Calculated properties

Formula  Case  Theory  Remark  Smallest-magnitude principal value of the ¹¹⁵In hyperfine tensor [MHz]  Indium-115 hyperfine tensor eigenvalue with the second-largest absolute value [MHz]  Principal ¹¹⁵In hyperfine coupling constant of largest magnitude [MHz]
cubic indium oxide  Cd at the In position, charge 0, spin 1/2, on the In site with 6 O at a mean 2.19 Å, about C2 symmetry, nucleus: In with 6 O at 2.13 to 2.20 Å, 4.14 Å from the atom with the most spin, mean of 2 alike  HSE06  the isotropic part lacks core polarization  -27.1  -27.2  -28.6